crystal; space group; case; method; remark; result
diamond-cubic germanium; -; Se_Ge, most stable configuration of each charge state; HSE; -; "charge-state +1 relaxation volume, Fermi level pinned to the valence band edge 10.9 Å^3; relaxation volume of the defect with charge +1, electron chemical potential at the CBM 19.0 Å^3; strain derivative of the defect formation energy, dE_f/dε, for biaxial tension in the (001) plane, q = +1, EF at the VBM -64 meV/%; dE^f/dε under [110] uniaxial tension, charge state +1, EF = EV -31 meV/%"
IrF₆ on Ir(100); -; -; rev-vdW-DF2; -; "shortest bond from adsorbate Ir to surface Ir 2.62 Å; d(F_ads–Ir_surf), shortest 2.06 Å; length of the longest Ir-F bond within the adsorbed species 2.18 Å"
adsorbed CH₄ → adsorbed CH₃ + adsorbed H on θ-CuAl₂(101) with Al/Cu termination; -; -; RPBE//rev-vdW-DF2; -; "energy barrier for the surface reaction from the adsorbed initial state 1.84 eV; transition-state energy referenced to the vapour-phase reactant 1.89 eV"
a Si vacancy near the interface of nitrided SiO2 on the polar faces of 4H-SiC; -; 1.3 Å into the 4H-SiC from interface 2, the C face, (000-1), of 4H-SiC against nitrided SiO2, at a site bonded to 2 C + 2 N, Fermi level at the VBM of 4H-SiC, against Si; HISS; "one site in one model; not checked against measurements"; "formation energy (q = -3) 14.64 eV; formation energy (q = -4) 19.38 eV"
Ni(PF₃)₄* → Ni(PF₃)₃* + PF₃* on N(CH₃)₂-precovered (2.6 nm⁻²) Ni/Si-terminated NiSi(111); -; in-plane cell area 1.54 nm²; rev-vdW-DF2; "this method missed its lab check on clean surfaces' barriers; the clean surface was searched harder than the layer; no saddle was found on the path"; difference in the proposed energy profile's maximum, precovered minus clean surface, with the gas phase as energy zero 0.21 eV
cubic yttrium oxide; -; Al_Y-Al_Y, charge -1, spin 1/2, on the Y site with 6 O at a mean 2.28 Å and the Y site with 6 O at a mean 2.28 Å, about C1 symmetry, nucleus: Al with 4 O at 1.81 to 1.89 Å, part of the defect, 6.27 Å from the atom with the most spin; PBEsol on HSE06 geometries; -; "aluminum-27 nuclear quadrupole coupling eQV_zz/h -5.89 MHz; site spin magnetisation (Voronoi-cell integration) 0.000 electrons"
perovskite SrZrO₃ supercell of 8 formula units with 1 Zr replaced by Al and another 1 by Nb; -; lowest-energy configuration found, relaxed to zero stress, space group P1̄; r2SCAN+rVV10; not checked against measurements; "mean bond distance around Sr 2.705 Å; minimum Sr bond distance d_min 2.485 Å; CN_eff(Sr) 8.8; largest deviation of Sr from its ideal lattice site 0.18 Å; mean bond distance around Zr 2.086 Å; minimum Zr bond distance d_min 2.060 Å"
amorphous Ga-Zn-O with Ga:Zn = 5:1; -; "O atom (bonded to 3 Ga; 3.81 Å from the defect) at an O vacancy (charge +2; the missing O was bonded to 3 Ga; nearest metals Ga at 1.9 Å, Ga at 2.8 Å, Ga at 2.9 Å, Ga at 3.1 Å and Ga at 3.6 Å)"; HSE06 on r2SCAN geometries; "such values missed their lab check; a learned potential made the glass; includes a lasting rearrangement of the glass"; ¹⁷O quadrupolar coupling constant C_Q 5.55 MHz
As on Ga's site with added H near the interface of Al2O3 on As-terminated In0.5Ga0.5As(001); -; 2.3 Å into the In₀.₅Ga₀.₅As from its upper (001) interface with Al₂O₃, arsenic-terminated (interface 1); r²SCAN; "one site in one model; shallow levels aren't counted"; q (E_VBM ≤ EF ≤ E_CBM, In₀.₅Ga₀.₅As) 1 e
InGaAs2; -; recoiling As atom, CuAu-ordered zinc blende structure, bonded to 2 Ga and 2 In, 144-atom cell at 0 K, kicked about 3° off [-1-1-1], 2° from pointing at a bonded neighbour, on a line that passes 0.1 Å from the In atom 2.6 Å ahead, one trajectory after a recoil of 11.9 eV; r²SCAN; not checked against measurements; maximum potential energy along the trajectory relative to the perfect crystal 9.76 eV
bare (1̄11) surface of monoclinic ZrO₂; -; "band of the rock of CH3 bonded to Si (the higher in wavenumber of 2 such; 3 modes per cell) at the reacting site after the step SiMe3(NMe2) → SiMe3* + NMe2*, in-plane cell area of 1.3 nm²"; GGA-PBEsol; "such values missed their lab check in r2SCAN+rVV10; the product may have lower forms"; intensity-weighted mean harmonic frequency 819 cm^-1
the gas-phase reaction LaCp2(NHtBu) → LaCp2 + NHtBu; -; -; a collision-limit estimate on PBE0-D3(BJ); not checked against measurements; "log10 of the upper limit to the high-pressure-limit rate constant (s⁻¹) at 200 °C -18.4; log10 of the upper limit to the high-pressure-limit rate constant (s⁻¹) at 300 °C -11.6; log10 of the upper limit to the high-pressure-limit rate constant (s⁻¹) at 400 °C -6.8"
monoclinic hafnium oxide; -; Lu_Hf, q = -1; r²SCAN; such values missed their lab check; "O 1s binding energy shift from the defect-free crystal in the initial-state approximation, for one atom 2.1 Å from the defect centre (lower value of 2 site types at this distance) -0.59 eV; initial-state O 1s core-level binding energy shift relative to the pristine crystal for an atom 2.1 Å from the defect center (higher value of 2 inequivalent site types at that distance) -0.50 eV; O 1s core-electron binding energy shift ΔCEBE referenced to defect-free bulk (initial-state model, mean of 2 atoms at a distance of 2.2 Å from the defect centre) -0.44 eV; initial-state O 1s core-level binding energy shift relative to the pristine crystal, averaged over 2 atoms at 2.3 Å from the defect center (lower value of 2 inequivalent site types at that distance) -0.43 eV; initial-state O 1s core-level binding energy shift relative to the pristine crystal for an atom 2.3 Å from the defect center (higher value of 2 inequivalent site types at that distance) -0.33 eV; initial-state ΔBE(O 1s) vs. defect-free crystal (single atom at r = 3.6 Å from defect center) -0.21 eV"
α-Ga₂O₃ (R-3c) containing 1.3×10²¹ cm⁻³ substitutional F on O sites (2.08% site fraction); -; periodic dopants in the neutral charge state, lattice vectors of the r2SCAN-relaxed undoped host, spin-orbit effects omitted; LAK on r2SCAN geometries; not checked against measurements; rms electron–defect scattering matrix element of the dopant multiplied by supercell volume Ω, for q = 0.70 Å⁻¹ at 1.31 eV from the conduction band edge 34 eV Å³
post-reaction complex of the gas-phase protolysis IrF₆ + PH₃ → Ir(PH₂)F₅ + HF; -; quartet electronic state; ωB97X-D3(BJ); -; "Ir-F bond length (bond that breaks during the reaction) 3.48 Å; Mayer bond order of the Ir–F bond broken in the reaction 0.03; H-P bond length (bond that breaks during the reaction) 2.82 Å; Mayer bond order of the H–P bond broken in the reaction 0.00; Ir-P bond distance (bond that forms during the reaction) 2.36 Å; Mayer bond order for the iridium–phosphorus bond established in the course of the reaction 0.83"
Tc-doped 2H-MoS₂ (P63/mmc) with 4.17% of Mo sites substituted (7.7×10²⁰ cm⁻³); -; bulk, supercell with neutral dopants, fixed undoped r2SCAN+rVV10 lattice, Wyckoff site symmetry mm2, spin-orbit coupling omitted; TASK on r2SCAN+rVV10 geometries; "not checked against measurements; another form is close in energy, and other methods may prefer it; one dopant per cell can't show mixed charge states"; ratio of free-carrier concentration in the host bands to dopant concentration 0.00
non-crystalline In–Ga–Zn oxide with [In]:[Ga]:[Zn] = 3:2:1; -; "Ga atom (bonded to 4 O; to 5 O without the defect; 2.32 Å from the defect) at an O vacancy (charge +2; the missing O was bonded to 2 In, 1 Ga and 1 Zn; nearest metals In at 2.3 Å, In at 2.3 Å, Ga at 2.3 Å, Zn at 2.4 Å and Ga at 3.6 Å)"; r²SCAN; "such values missed their lab check; a learned potential made the glass; includes a lasting rearrangement of the glass"; "nuclear quadrupole coupling constant C_Q of ⁷¹Ga -14.3 MHz; ηQ 0.79"
gas-phase ligand-exchange TS for IrCl(CO)₃ + SiH₂I₂ → IrI(CO)₃ + SiH₂ClI; -; on the singlet potential energy surface; ωB97X-D3(BJ); -; "magnitude of the imaginary vibrational frequency 100 cm^-1; Hirshfeld fragment charge (first reactant) 0.04 e"
clean rutile-type GeO₂(110); -; etch step Br2(g) → Br (on 1 Ge) + Br (on 1 O) (Br2 breaking its Br-Br bond), simulation cell of 1.07 nm²; r2SCAN+rVV10; "may be too low, as electrons may enter the slab's coarsely sampled conduction band; sensitive to the slab's thickness"; "change in zero-point energy from the adsorbed reactant to the transition state -0.02 eV; ΔZPE (separated reactants → TS) -0.01 eV"
(101)-oriented alpha-cristobalite SiO₂ with 4.9 Q3 Si-OH surface sites per nm²; -; "gain peak (mostly the O-H stretch of hydrogen-bonded OH bonded to Si; the higher in wavenumber of 2 such) in the infrared difference spectrum (after less before, reacting groups only, field normal to the surface, 20 cm-1 line width) of the step Hf-O-H* + AlMe3 → Hf-O-AlMe2* + CH4 (earlier: HfCl4 binds at O-H and loses Cl as HCl, then H2O replaces the grafted group's Cl with OH, releasing HCl (three times)), in-plane cell area of 1.6 nm²"; r2SCAN+rVV10; "such values missed their lab check in r2SCAN+rVV10; the product may have lower forms"; harmonic wavenumber 3535 cm^-1
amorphous InGaZnO₄ surface model (OH coverage = 6.9 nm⁻²); -; "band of the Si-O stretch of O bonded to Ga and Si (one mode per cell) at the reacting site before the step O-Si(SiCl3)Cl2* + H2O → O-Si(SiCl3)Cl(OH)* + HCl (earlier: Si2Cl6 binds at O-H and loses Cl as HCl; SiCl3 = trichlorosilyl), in-plane cell area of 1.2 nm²"; GGA-PBEsol; "not checked against measurements; one small patch, and a learned potential made the glass; rough, from few k-points"; total in-plane IR intensity per cell (both components added) 470 km/mol
rearranged form of bare C54-TiSi₂(001), after adsorbing 3.8 S per nm²; -; removal of one surface atom as SiS(g), surface area of 1.57 nm² per cell; RPBE//r2SCAN+rVV10; "not checked against measurements; a rebuilt layer, which a real surface needn't reach; an upper bound"; E_rem, lowest value among the sites found, any ligands sourced from the surface 3.39 eV
HfZrO4; Pc; Rh on Hf's site, net spin 1 μB at charge 0 and 0 μB at charge -1; HISS; "the host also self-traps holes; such values missed their lab check"; spectral width of the emission at T = 0 K (h⁺ capture, initial q = -1) 0.53 eV
initially bare NbN(100) with 1.3 N per 100 Å² replaced by O; -; reaction N(surface) + H2O(g) + 1/2 H2(g) → O(surface) + NH3(g), surface area of 0.78 nm² per cell; RPBE//r2SCAN+rVV10; "not checked against measurements; a rebuilt layer, which a real surface needn't reach"; mean energy change of the reaction on going from zero to this coverage -0.57 eV
reaction Mo(CH2CHCH2)Cp(CO)2* → Mo(cyclo[CCHCHCHCH])(CH2CHCH2)(CO)2* + H* on Mo(111); -; -; optB88-vdW//rev-vdW-DF2; the same calculation in rev-vdW-DF2 missed its lab check; "energy barrier for the surface reaction from the adsorbed initial state 0.66 eV; transition-state energy referenced to the vapour-phase reactant -3.95 eV"
reaction Si2H6* → 2 SiH3* on Ni-terminated δ-Ni2Si(100) (axes b < a < c) precovered with 13.4 Si per nm²; -; in-plane cell area 1.05 nm²; RPBE//rev-vdW-DF2; "the clean surface was searched harder than the layer; it binds differently on the clean surface"; ΔETS relative to the clean surface (gas-phase reference for both) 2.67 eV
gallium in place of an tantalum atom in amorphous Ta₅₀N₃₂O₁₈; -; avg. over sites; RPBE on r2SCAN geometries; "not checked against measurements; a learned potential made the glass"; formation energy of the substitutional atom, bulk Ga and Ta references 1.13 eV
amorphous In-Ga-O with In:Ga = 2:1; -; "In atom (bonded to 6 O; 2.73 Å from the defect) at interstitial H (charge +1; as a hydroxyl; nearest metals In at 2.5 Å, In at 2.7 Å, In at 2.7 Å, In at 2.8 Å and In at 2.9 Å)"; r²SCAN; "not checked against measurements; a learned potential made the glass; without the cell's charged background, about 0.2 eV higher per unit of positive charge; with the core hole its sign may differ"; "In 1s binding energy shift without final-state effects, relative to the In average in the defect-free film 0.23 eV; initial-state ΔBE(In 1s) vs. the same atom without the defect 0.19 eV"
silicon-I; -; As_Si-Clᵢ, net magnetization 1 μB (q = +1), 0 μB (q = 0), metastable geometry for q = +1; HISS; "it has rearranged away from the named sites; one charge is never the lowest (negative U); such values missed their lab check"; luminescence band width at 0 K for capture of an electron by the defect with charge +1 0.18 eV
non-crystalline In–Ga–Zn oxide with [In]:[Ga]:[Zn] = 2:1:1; -; "In atom (bonded to 5 O; 3.11 Å from the defect) at an O vacancy holding one H (charge +1; as H on metal; the missing O was bonded to 3 In; nearest metals In at 1.9 Å, In at 2.1 Å, In at 2.3 Å, In at 3.1 Å and Ga at 3.3 Å)"; HSE06 on r2SCAN geometries; "such values missed their lab check, which had only other elements; a learned potential made the glass"; ¹¹⁵In C_Q -123 MHz
O interstitial defect in the vicinity of the orthorhombic Hf₀.₅Zr₀.₅O₂(100)/a-Al₂O₃ interface; -; on the a-Al₂O₃ side, 4.4 Å from interface 1, bonds to Al: 3 at charge 0, 3 at charge -2; HSE; "one site in one model; the defect moves or rebonds away from this site"; "total spin magnetic moment (q = 0) 0.00 Bohr magnetons; shortest bond distance from the O atom, to a neighbouring Al, charge state 0 1.786 Å; intrinsic atomic orbital charge, O atom, q = 0 -0.89 e"
aqueous hydrolysis of the Si-O bond of SiF₂-O in the ring SiF₂O(SiH₂O) (a cluster model of strained SiO₂), assisted by H₃PO₄; -; associative pathway, 3 additional explicit waters, etchant concentration 1 mol/L; LC-ωPBE-D3(BJ)/SMD//B3LYP-D4; this method missed its lab check; "relative Gibbs energy of the pre-reactive complex (25 °C, separated reactants as zero) 28.3 kJ mol⁻¹; free energy of the adduct intermediate relative to the isolated reactants at 25 °C -33.9 kJ mol⁻¹; G(product complex) − G(separated reactants) at 25 °C -106.9 kJ mol⁻¹"